| Formula | Symmetry | System | Theory | Electron work function [eV] |
|---|---|---|---|---|
| Zr$_6$ON$_2$(012) | Pnnm | - | r2SCAN | 3.13 |
| YC | C2/m | (40-1) surface | r2SCAN+rVV10 | 3.47 |
| Ni$_3$AlTe$_2$ (nickel aluminum telluride) | P6$_3$/mmc | (0001)-oriented surface, no spin | r2SCAN+rVV10 | 4.40 |
| HoScNi intermetallic | Pnma | (112)-oriented surface, no spin | r2SCAN | 3.37 |
| Y$_2$Au$_6$Cd intermetallic | I4/mmm | (110)-oriented surface | PBEsol | 4.09 |
| Ta$_2$VB$_2$ (tantalum vanadium boride) | P4/mbm | (211)-oriented surface | r2SCAN | 4.07 |
| LiAlSi | Cmmm | (001) surface | r2SCAN | 4.30 |
| YTcRu intermetallic | Imma | (011)-oriented surface | r2SCAN | 2.63 |